Calculated properties

Calculations on gaseous Te(tBu) (name: (tert-butyl)tellurium) with ωB97M-V//ωB97X-D3(BJ) yield a Te 5p share of the orbital emptied by vertical ionization of 97 % and a root-mean-square radius of the orbital emptied by vertical ionization of 1.7 Å. With ωB97M-V//ωB97X-D3(BJ), we obtain for gaseous Te(NH2)2 (name: diamidotellurium) a Te 5p share of the orbital emptied by vertical ionization of 96 % and a root-mean-square radius of the orbital emptied by vertical ionization of 1.6 Å. With ωB97M-V//ωB97X-D3(BJ), we obtain for gaseous Te(OH)2 (name: dihydroxotellurium) a Te 5p share of the orbital emptied by vertical ionization of 89 %, a O 2p share of the orbital emptied by vertical ionization of 8 % and a root-mean-square radius of the orbital emptied by vertical ionization of 1.6 Å. With ωB97M-V//ωB97X-D3(BJ), we obtain for gaseous TeCl(SMe) (name: chloro(methanethiolato)tellurium) a Te 5p share of the orbital emptied by vertical ionization of 80 %, a Cl 3p share of the orbital emptied by vertical ionization of 12 % and a root-mean-square radius of the orbital emptied by vertical ionization of 1.8 Å. With ωB97M-V//ωB97X-D3(BJ), we obtain for gaseous Te(SiH3)Cl (name: chloro(silyl)tellurium) a Te 5p share of the orbital emptied by vertical ionization of 83 %, a Cl 3p share of the orbital emptied by vertical ionization of 12 %, a H 1s share of the orbital emptied by vertical ionization of 4 % and a root-mean-square radius of the orbital emptied by vertical ionization of 1.8 Å. Calculations on gaseous Te(NCO)2 (name: bis(isocyanato)tellurium) with ωB97M-V//ωB97X-D3(BJ) yield a Te 5p share of the orbital emptied by vertical ionization of 82 %, a N 2p share of the orbital emptied by vertical ionization of 11 % and a root-mean-square radius of the orbital emptied by vertical ionization of 1.8 Å. With ωB97M-V//ωB97X-D3(BJ), we obtain for gaseous TeH(OEt) (name: ethoxohydridotellurium) a Te 5p share of the orbital emptied by vertical ionization of 92 %, a O 2p share of the orbital emptied by vertical ionization of 5 % and a root-mean-square radius of the orbital emptied by vertical ionization of 1.6 Å. Calculations on gaseous TeCl(OiPr) (name: chloro(isopropoxo)tellurium) with ωB97M-V//ωB97X-D3(BJ) yield a Te 5p share of the orbital emptied by vertical ionization of 81 %, a Cl 3p share of the orbital emptied by vertical ionization of 11 %, a O 2p share of the orbital emptied by vertical ionization of 5 % and a root-mean-square radius of the orbital emptied by vertical ionization of 1.8 Å.